DFT results

Compound; Space group; System; Functional; Remark; Result
La1 O1 Se1; Cmce, no. 64; -; HSE06; -; net spin moment 0.00 Bohr magnetons per atom
Ba1 Cu2 S2; Pnma, no. 62; -; r2SCAN+rVV10; -; energy cost of the most favourable interchange of two atoms of different species 3.58 eV
Cu2 Ge1 Hg1 S2 Se2; C2, no. 5; -; HSE06; -; "calculated min. direct gap 0.75 eV; calculated energy gap including spin-orbit interaction 0.73 eV"
monazite-type NdAsO₄; -; -; DD-r2SCANH; 4f levels left out; minimum direct energy gap less the fundamental gap with the dielectric-dependent hybrid DD-r²SCANH 0.06 eV
Ge1 Pd5 Sb1; P4/mmm, no. 123; -; r2SCAN+rVV10; -; formation energy from the elements -0.46 eV/atom
O8 Sc2 V3; P-1, no. 2; -; r2SCAN+U (on a learned potential's structures, which DFT didn't relax again where its forces were small, with any size correction from that potential's own relaxations); here with no correction for the supercell's size; 3D percolation barrier for vacancy-mediated O migration 1.27 eV
stannite Cu₂BeSnSe₄; I-42m, no. 121; -; the study of doping limits (r2SCAN+rVV10, against HSE06's band edges); -; "p-type pinning level E_pin − E_VBM -0.13 eV; n-type doping limit (E_CBM − EF) 0.16 eV; higher of the two doping limits, each measured into the gap from its band edge 0.16 eV"
Al3 Fe3 Mn2 (112); Immm, no. 71; -; r2SCAN; -; surface energy σ 1.95 J/m2
As23 Ir8 N1; Pm, no. 6; spin polarisation off; r2SCAN; -; "ρ 9.01 g/cm3; atomisation energy per atom 4.38 eV/atom; D(EF) 0.002 per eV per atom"
O2 Pr2 Te1; I4/mmm, no. 139; -; r2SCAN; -; "G 37 GPa; tensile modulus 96 GPa"
Eu1 H6 Na1 Os1; F-43m, no. 216; -; r2SCAN; -; formation energy from the elements -0.43 eV/atom
Li3 Mg1; Pmm2, no. 25; -; r2SCAN+rVV10; -; "ρ 0.91 g/cm3; energy relative to competing phases 5 meV atom⁻¹; atomisation energy per atom 1.69 eV/atom; D(EF) 0.37 per eV per atom"